transition-state theory on r2SCAN+rVV10 run on bare W(110), reaction Hf(NMe2)4 → C8H23HfN4* + H* (by C-H scission; Hf(NMe2)4 = tetrakis(dimethylamido)hafnium) at a full inhibitor layer of ethanethiol (bound by EtSH → C2H5S* + ½ H2; 6.1 per nm²), less one molecule per cell,, 1.48 nm² cell, gas at 10 Pa (remark: not checked against measurements; assumes that the H is carried off; the inhibitors move aside, over an unknown barrier; with estimated vibrations) finished: log10 of the net rate per site in s⁻¹ at 150 °C, ignoring competing reactions = -8.9, log10 of the net rate per site in s⁻¹ at 250 °C, ignoring competing reactions = -8.5, log10 of the net rate per site in s⁻¹ at 350 °C, ignoring competing reactions = -8.2
transition-state theory on r2SCAN+rVV10 run on bare Ru(0001), reaction BuPO3H2 → C4H10O3P* + H* (by C-H scission; BuPO3H2 = butylphosphonic acid), 1.01 nm² cell, gas at 10 Pa (remark: this method missed its lab check on sticking probabilities; assumes that the H is carried off; crowded by its periodic images; with estimated vibrations) finished: log10 of the net rate per site in s⁻¹ at 150 °C, ignoring competing reactions = 4.3, log10 of the net rate per site in s⁻¹ at 250 °C, ignoring competing reactions = 4.3, log10 of the net rate per site in s⁻¹ at 350 °C, ignoring competing reactions = 4.3, log10 of the net rate per site in s⁻¹ at 450 °C, ignoring competing reactions = 4.2
transition-state theory on optB88-vdW//r2SCAN+rVV10 run on amorphous SiO2 with 4.1 OH per nm², reaction O-H* + HfCp(NMe2)3 → O-Hf(C5H5)(NMe2)2* + HNMe2 (HfCp(NMe2)3 = (cyclopentadienyl)tris(dimethylamido)hafnium) at a full inhibitor layer of methanesulfonic acid (bound by MeSO3H + OH* → CH3SO3* + H2O; 3.4 per nm²), 1.45 nm² cell, gas at 10 Pa (remark: not checked against measurements; a spectator ligand has slipped on or left its metal; from a constrained structure, not a true saddle; one patch of a glass that a learned potential made; the slab has a lower form; with estimated vibrations) finished: log10 of the net rate per site in s⁻¹ at 150 °C, ignoring competing reactions = -21.4, log10 of the net rate per site in s⁻¹ at 250 °C, ignoring competing reactions = -18.3, log10 of the net rate per site in s⁻¹ at 350 °C, ignoring competing reactions = -16.2
transition-state theory on optB88-vdW//r2SCAN+rVV10 run on bare C54-TiSi2(001) slab, reaction [C2H3O2]* + Hf(NMe2)4 → NMe2* + [C2H3O2]Hf(NMe2)3* (Hf(NMe2)4 = tetrakis(dimethylamido)hafnium) at a full inhibitor layer of acetic acid (bound by AcOH → C2H3O2* + H*; 3.2 per nm²), less one molecule per cell,, 10 Pa gas pressure, 1.57 nm² cell (remark: not checked against measurements; an unconfirmed saddle; the product can fall back, so it assumes a further step that takes 1 s; the slab has a lower form; with estimated vibrations) finished: log10 of the net rate per site in s⁻¹ at 150 °C, ignoring competing reactions = -5.0, log10 of the net rate per site in s⁻¹ at 250 °C, ignoring competing reactions = -7.1, log10 of the net rate per site in s⁻¹ at 350 °C, ignoring competing reactions = -8.9
transition-state theory on rev-vdW-DF2//r2SCAN+rVV10 run on amorphous Al2O3 with 7.2 OH per nm², reaction Mo(C6H6)2 → Mo(C6H6)* + C6H6, 1.11 nm² cell, gas at 10 Pa (remark: this method missed its lab check on sticking probabilities; a higher saddle may lie on the way; a lower path may exist; a structure isn't fully relaxed; an upper limit; one patch of a glass that a learned potential made; other bonds change too; the slab has a lower form) finished: log10 of the net rate per site in s⁻¹ at 150 °C, ignoring competing reactions = -12.2, log10 of the net rate per site in s⁻¹ at 250 °C, ignoring competing reactions = -9.7, log10 of the net rate per site in s⁻¹ at 350 °C, ignoring competing reactions = -7.9, log10 of the net rate per site in s⁻¹ at 450 °C, ignoring competing reactions = -6.7
transition-state theory on rev-vdW-DF2//r2SCAN+rVV10 run on bare Mo(110) surface, reaction Mo(NMe2)4 → C8H23MoN4* + H* (by C-H scission; Mo(NMe2)4 = tetrakis(dimethylamido)molybdenum) at a full inhibitor layer of aniline (bound by aniline → C6H6N* + ½ H2; 2.6 per nm²), less one molecule per cell,, 10 Pa gas pressure, 1.54 nm² cell (remark: not checked against measurements; assumes that the H is carried off; its electronic state is in doubt; with estimated vibrations) finished: log10 of the net rate per site in s⁻¹ at 150 °C, ignoring competing reactions = -1.9, log10 of the net rate per site in s⁻¹ at 250 °C, ignoring competing reactions = -2.5, log10 of the net rate per site in s⁻¹ at 350 °C, ignoring competing reactions = -3.0
transition-state theory on optB88-vdW//r2SCAN+rVV10 run on Ge(100)-(2×1) with two H per dimer, one on each dimer atom, reaction Ge-H* + GeH4 → Ge-GeH3* + H2, 10 Pa gas pressure, 1.28 nm² cell (remark: r2SCAN+rVV10 missed its lab check on sticking probabilities; other bonds change too) finished: log10 of the net rate per site in s⁻¹ at 150 °C, ignoring competing reactions = -13.8, log10 of the net rate per site in s⁻¹ at 250 °C, ignoring competing reactions = -10.8, log10 of the net rate per site in s⁻¹ at 350 °C, ignoring competing reactions = -8.7, log10 of the net rate per site in s⁻¹ at 450 °C, ignoring competing reactions = -7.1
transition-state theory on optB88-vdW//r2SCAN+rVV10 run on clean TiN(100) surface, reaction [C4H7O]* + Ru(EtCp)2 → EtCp* + [C4H7O]Ru(EtCp)* (Ru(EtCp)2 = bis(ethylcyclopentadienyl)ruthenium) at a full inhibitor layer of butanal (bound by butanal → C4H7O* + ½ H2; 5.6 per nm²), less one molecule per cell,, 10 Pa gas pressure, 1.78 nm² cell (remark: not checked against measurements; from a constrained structure, not a true saddle; the final products' energy is unknown; with estimated vibrations) finished: log10 of the net rate per site in s⁻¹ at 150 °C, ignoring competing reactions = -42.3, log10 of the net rate per site in s⁻¹ at 250 °C, ignoring competing reactions = -34.4, log10 of the net rate per site in s⁻¹ at 350 °C, ignoring competing reactions = -29.0
transition-state theory on r2SCAN+rVV10 run on bare Cu(111) surface, reaction [C8H17S]* + Hf(NMe2)4 → NMe2* + [C8H17S]Hf(NMe2)3 (Hf(NMe2)4 = tetrakis(dimethylamido)hafnium) at a full inhibitor layer of 1-octanethiol (bound by OctSH → C8H17S* + ½ H2; 6.1 per nm²), less one molecule per cell,, 10 Pa gas pressure, 1.48 nm² cell (remark: not checked against measurements; from a constrained structure, not a true saddle; the final products' energy is unknown; with estimated vibrations) finished: log10 of the net rate per site in s⁻¹ at 150 °C, ignoring competing reactions = -65.4, log10 of the net rate per site in s⁻¹ at 250 °C, ignoring competing reactions = -53.9, log10 of the net rate per site in s⁻¹ at 350 °C, ignoring competing reactions = -46.1
transition-state theory on optB88-vdW//r2SCAN+rVV10 run on Cu2O(100) with 5.6 bridging OH/nm² (model of native copper oxide), reaction O-H* + Ru(dmpd)2 → O-Ru(dmpd)* + Hdmpd (Ru(dmpd)2 = bis(2,4-dimethylpentadienyl)ruthenium), 10 Pa gas pressure, 1.43 nm² cell (remark: r2SCAN+rVV10 missed its lab check on sticking probabilities; the saddle may be that of another motion) finished: log10 of the net rate per site in s⁻¹ at 150 °C, ignoring competing reactions = -2.0, log10 of the net rate per site in s⁻¹ at 250 °C, ignoring competing reactions = -1.8, log10 of the net rate per site in s⁻¹ at 350 °C, ignoring competing reactions = -1.6, log10 of the net rate per site in s⁻¹ at 450 °C, ignoring competing reactions = -1.4
transition-state theory on r2SCAN+rVV10 run on β-Si3N4(0001) with mixed OH/NH termination (6.0 and 6.0 groups per nm², respectively), reaction N-H* + HfI4 → N-HfI3* + HI, 10 Pa gas pressure, 1.50 nm² cell (remark: this method missed its lab check on sticking probabilities; includes a surface proton's move; other bonds change too; the saddle may be that of another motion; the slab has a lower form; with estimated vibrations) finished: log10 of the net rate per site in s⁻¹ at 150 °C, ignoring competing reactions = -14.4, log10 of the net rate per site in s⁻¹ at 250 °C, ignoring competing reactions = -9.6, log10 of the net rate per site in s⁻¹ at 350 °C, ignoring competing reactions = -8.1, log10 of the net rate per site in s⁻¹ at 450 °C, ignoring competing reactions = -7.1
transition-state theory on r2SCAN+rVV10 run on hydroxylated monoclinic ZrO2 (-111) surface with a bridging OH density of 4.5 nm⁻², reaction [C4H9S]* + HfCl4 → Cl* + [C4H9S]HfCl3 at a full inhibitor layer of butanethiol (bound by BuSH + OH* → C4H9S* + H2O; 3.0 per nm²), 10 Pa gas pressure, 1.33 nm² cell (remark: not checked against measurements; no saddle was found; the adsorbed product is only the whole precursor, with a bridging ligand; the products lie above the transition state; with estimated vibrations) finished: log10 of the net rate per site in s⁻¹ at 150 °C, ignoring competing reactions = -18.6, log10 of the net rate per site in s⁻¹ at 250 °C, ignoring competing reactions = -11.3, log10 of the net rate per site in s⁻¹ at 350 °C, ignoring competing reactions = -6.3